First-principles data

| formula | case | theory | remark | result |
|---|---|---|---|---|
| InGaZnO4 (amorphous, initially bare) after 2-for-1 substitution of F for O at 0.9 O sites per square nanometer | 1.16 nm² cell | r²SCAN+rVV10 | one patch of a glass that a learned potential made | mean Bader charge before the modification (surface Zn bonded to 1 F of the added atoms) 1.28 e; mean Bader charge after the modification (surface Zn bonded to 1 F of the added atoms) 1.33 e; mean length of the intact back bonds to O before the modification (surface Zn bonded to 1 F of the added atoms) 1.905 Å; mean length of the intact back bonds to O after the modification (surface Zn bonded to 1 F of the added atoms) 1.944 Å |
| amorphous HfO2 with F (rearranged, 5.0 O replaced per nm², 2 F added per O removed) | 1.20 nm² cell | r²SCAN+rVV10 | a rebuilt layer, which a real surface needn't reach; one patch of a glass that a learned potential made | mean Bader charge before the modification (surface Hf bonded to 1 F of the added atoms) 2.72 e; mean Bader charge after the modification (surface Hf bonded to 1 F of the added atoms) 2.76 e; mean length of the intact back bonds to F, O before the modification (surface Hf bonded to 1 F of the added atoms) 2.153 Å; mean length of the intact back bonds to F, O after the modification (surface Hf bonded to 1 F of the added atoms) 2.138 Å |